First-principles data

According to r2SCAN+rVV10 shifted to the HSE06 gap, Rb$_3$Ce$_2$ScTe$_6$ (C2/m) has a RI (λ = 589 nm, ⊥ ab plane) of 2.30, a RI at 589 nm (along b) of 2.48 and a refractive index along the a axis at 589 nm of 2.49. At the DFT (r2SCAN) level, MnRh$_2$Pt$_8$ (C2/m) shows an E$_f$ of -0.19 eV/atom.